Computed values

| formula | system | functional | nearest-neighbour distance from the molecule's H to surface Zr [Å] | adsorbate net charge from Bader analysis [e] |
|---|---|---|---|---|
| hydroxylated monoclinic ZrO$_{2}$ (-111) surface with a bridging OH density of 4.5 nm⁻² | bis(cyclopentadienyl)ruthenium adsorbed, 1.33 nm² supercell | r²SCAN+rVV10 | 2.57 | 0.03 |